Computed values

When the gas-phase ion-pair formation e⁻ + PhPO3H2 → Ph⁺ + PO(OH)2⁻ + e⁻ (parent molecule: phenylphosphonic acid) is calculated with PBE0-D3(BJ)//ωB97X-D3(BJ) (remark: not checked against measurements), the thermodynamic threshold (T = 0 K) is 10.25 eV. We ran B2GP-PLYP-D3(BJ)//ωB97X-D3(BJ) on the gas-phase dissociative electron attachment e⁻ + SiMe(OEt)3 → Si(OEt)3 + CH3⁻ (remark: not checked against measurements) and found that its thermodynamic threshold (T = 0 K) is 4.09 eV. We ran ωB97M-V//ωB97X-D3(BJ) on the gas-phase dissociative ionization e⁻ + SiH2BrI → SiHBrI + H⁺ + 2 e⁻ (remark: not checked against measurements) and found that its thermodynamic threshold (T = 0 K) is 17.21 eV. We ran B2GP-PLYP-D3(BJ)//ωB97X-D3(BJ) on H atom elimination from RuHF upon gas-phase electron capture to leave the RuF⁻ anion (remark: not checked against measurements; a ground state's spin is unsure) and found that its thermodynamic threshold (T = 0 K) is 1.31 eV. We ran ωB97M-V//ωB97X-D3(BJ) on the capture of a free electron by vapor-phase As(SH)3 with dissociation to As(SH)2⁻ + SH (remark: not checked against measurements) and found that its thermodynamic threshold (T = 0 K) is 0.68 eV. When the gas-phase ion-pair formation e⁻ + SnF3(OH) → SnF3⁺ + OH⁻ + e⁻ is calculated with B2GP-PLYP-D3(BJ)//ωB97X-D3(BJ) (remark: not checked against measurements), the thermodynamic threshold (T = 0 K) is 12.04 eV. We ran B2GP-PLYP-D3(BJ)//ωB97X-D3(BJ) on the gas-phase dissociative ionization e⁻ + Si(CF3)F2 → Si(CF3)F⁺ + F + 2 e⁻ (remark: not checked against measurements) and found that its thermodynamic threshold (T = 0 K) is 14.73 eV. We ran CCSD(T)//ωB97X-D3(BJ) on dissociative ionization of gaseous CHClI2 into CClI2 + H⁺ + 2 e⁻ by electron impact and found that its thermodynamic threshold (T = 0 K) is 17.48 eV. When dissociative electron capture by gaseous BH2(OH2) to give BH(OH2) + H⁻ is calculated with PBE0-D3(BJ)//ωB97X-D3(BJ) (remark: not checked against measurements; a structure keeps a stray imaginary mode; the neutral has a lower form), the thermodynamic threshold (T = 0 K) is 3.32 eV. We ran B2GP-PLYP-D3(BJ)//ωB97X-D3(BJ) on the gas-phase ion-pair formation e⁻ + InCl2(OMe) → InCl(OMe)⁺ + Cl⁻ + e⁻ (remark: not checked against measurements) and found that its thermodynamic threshold (T = 0 K) is 7.89 eV. When the gas-phase dissociative electron attachment e⁻ + SiMe(OEt) → Si(OEt)⁻ + CH3 is calculated with CCSD(T)//ωB97X-D3(BJ) (remark: not checked against measurements), the thermodynamic threshold (T = 0 K) is 2.69 eV. When the gas-phase ion-pair formation e⁻ + EtPO3H2 → CH3CH2PO2OH⁺ (rearranged) + H⁻ + e⁻ (parent molecule: ethylphosphonic acid) is calculated with ωB97M-V//ωB97X-D3(BJ) (remark: not checked against measurements), the thermodynamic threshold (T = 0 K) is 11.43 eV. We ran CCSD(T)//ωB97X-D3(BJ) on Br atom elimination from TiOBr upon gas-phase electron capture to leave the TiO⁻ anion (remark: not checked against measurements; some of this molecule's thresholds have a large triples correction) and found that its thermodynamic threshold (T = 0 K) is 2.70 eV. We ran CCSD(T)//ωB97X-D3(BJ) on the OH⁺ + SnCl3 + 2e⁻ fragmentation channel of gas-phase SnCl3(OH) under electron impact (remark: not checked against measurements) and found that its thermodynamic threshold (T = 0 K) is 16.65 eV. We ran r2SCAN-D4//ωB97X-D3(BJ) on the capture of a free electron by vapor-phase AsH2(SiH3) with dissociation to AsH2⁻ + SiH3 (remark: not checked against measurements) and found that its thermodynamic threshold (T = 0 K) is 1.46 eV. We ran ωB97M-V//ωB97X-D3(BJ) on the gas-phase dissociative ionization e⁻ + BCl3(SMe2) → BCl3⁺ + Me2S + 2 e⁻ (remark: not checked against measurements) and found that its thermodynamic threshold (T = 0 K) is 12.06 eV.